Simulation summary

1. P2S3 in Pmn21, sheet, 2 layers: OFR2 electron affinity 3.47 eV
2. MgZn3O4 in C2/m, (100) surface, 11.0 Å film: mTASK electron affinity 2.28 eV
3. CuPbF4(100) slab in No. 12, 11.7 Å thick: optPBE-vdW electron affinity 6.25 eV
4. Pd2GeO6 in No. 12, ultrathin sheet, 2-layer-thick film: rVV10 electron affinity 6.74 eV
5. Ag2GeSTe2(010) slab in No. 36, 10.9 Å thick: HSE12s electron affinity 4.40 eV
6. Zn2CdSe2Te(11-20) slab in No. 156, 8.4 Å thick: DFT (PBEsol) electron affinity 3.93 eV
7. SnPb3Se4, film, in (110) orientation,, film thickness ~12 Å, {100}-oriented with respect to the parent cubic axes, Zn in place of the outermost Sn: hybrid DFT (HSE06) electron affinity 3.34 eV
8. RbSnInCl6 in P312, (11-20) surface, 14.1 Å film: MS1 electron affinity 3.35 eV
9. Li2NaSb(110) slab in No. 225, 21.5 Å thick: r2SCAN+rVV10 electron affinity 2.63 eV
10. SnCd2S2Se(11-20) slab in No. 156, 9.9 Å thick: WC electron affinity 4.38 eV
11. antifluorite Mg2Ge in Fm-3m, (110) surface, 6.7 Å film: MGGAC electron affinity 3.85 eV
12. LiKO(110) slab in No. 64, 12.8 Å thick: r2SCAN+D4 electron affinity 0.81 eV
13. ZrTl2Br6, film, in (001) orientation,, slab thickness of about 12 Å, indexed in the ordered cell, Br atoms nearest the surface replaced with I: DFT (PBEsol) electron affinity 4.01 eV
14. silver(I) selenide(010) slab in No. 62, 4.8 Å thick: HLE16 electron affinity 4.18 eV
15. scandium(III) selenide(010) slab in No. 70, 10.7 Å thick: hybrid DFT (HSE06) electron affinity 4.13 eV
16. gallium(II) telluride in No. 166, ultrathin sheet, layer number N = 1: rVV10 electron affinity 4.12 eV
17. Ga2ScN3(110) slab in No. 36, 9.7 Å thick: DFT (r2SCAN) electron affinity 2.38 eV
18. BiTaO4 in Cm, (010) surface, 7.9 Å film: TM electron affinity 3.31 eV
19. silver nickelate(001) slab in No. 15, 7.4 Å thick: hybrid DFT (HSE06) electron affinity 4.83 eV
20. Pt2VSSe5, ultrathin sheet: GAM (remark: doubtful) electron affinity 4.78 eV
21. Al2PAs in P-6m2, (11-20) surface, 9.1 Å film: PBEsol+D3(BJ) electron affinity 4.21 eV
22. ZrHf4S8Te2 in No. 12, ultrathin sheet, 2-layer-thick film: BEEF-vdW electron affinity 5.23 eV
23. ZnCd3Se3Te(010) slab in No. 8, 10.7 Å thick: DFT (PBEsol) electron affinity 4.18 eV
24. TlYGeBr6(11-20) slab in No. 149, 10.8 Å thick: DFT (PBEsol) electron affinity 3.31 eV
25. Pt5Se7Te3 in No. 8, ultrathin sheet, 2-layer-thick film: r2SCAN+D3(BJ) (remark: doubtful) electron affinity 5.14 eV
26. Pt2S3Se, sheet: optPBE-vdW electron affinity 4.69 eV
27. CsIBr2 in R-3m, (11-20) surface, 9.6 Å film: rev-vdW-DF2 electron affinity 4.31 eV
28. copper aluminum telluride in No. 6, ultrathin sheet, 3-layer-thick film: HISS electron affinity 3.17 eV
29. GaIn7Se8, ultrathin sheet: sX-LDA (remark: doubtful) electron affinity 4.58 eV
30. InBiS3(001) slab in No. 62, 6.5 Å thick: SG4 electron affinity 3.83 eV
31. WScN3(010) slab in No. 11, 6.9 Å thick: hybrid DFT (HSE06) electron affinity 2.64 eV
32. GaFrP(100) slab in No. 71, 3.9 Å thick: DFT (PBEsol) electron affinity 2.12 eV